Calculations on PtAg3 (Pm-3m) with RPA@r2SCAN yield a formation energy of 0.0 eV/atom.
Calculations on ScIn3S6 (R-3) ((10-10) biaxial strain, ε = -1%) with PET-OMat-S (machine-learned potential) yield a total energy per atom referenced to zero strain of 1.474 meV per atom and an average in-plane stress (σxx + σyy)/2 (tensile > 0) of -1.053 GPa.
With r2SCAN meta-GGA, we obtain for scheelite-type BaWO4 (I41/a) (+4.5% shear strain between [001] and [110]) (remark: doubtful) a reciprocal of the direction-averaged inverse hole effective mass of 3.054 m_e.
With EAM (force field), we obtain for TaCu3 (P-6m2) a softest optical mode frequency at q = 0 (negative if unstable) of 50.01 cm⁻¹.
With MACE-MPA-0 (machine-learned potential), we obtain for Co2WAl3 (P-4m2) (remark: without LO-TO splitting) a highest Γ-point phonon frequency of 337 cm⁻¹.
With MS1, we obtain for TeAsI (Pm) (ordered Pm structure with 67% unlike-atom pairs) (remark: doubtful: it includes the strain energy of another functional's geometry) an E − E(P21/m ordering) of 170.9 meV per atom.
Calculations on ZrCu2Ni2In (P-4m2) with r2SCAN meta-GGA yield a cell volume per atom of 14 Å³ per atom.
Calculations on Zr2WAl2 (P4/mbm) with r2SCAN meta-GGA yield a formation energy of -0.3 eV/atom.